beta-brass (CuZn) [Pm-3m], (110) slab, film thickness 18.8 Å by revPBE+D3(BJ) (remark: doubtful: it includes the strain energy of another functional's geometry) -> surface energy γ 2.19 J m⁻²
hexagonal Ta2NbN3(10-10) [P-62m], film thickness 9.0 Å by PBE (remark: doubtful: it includes the strain energy of another functional's geometry) -> surface energy γ 3.28 J m⁻²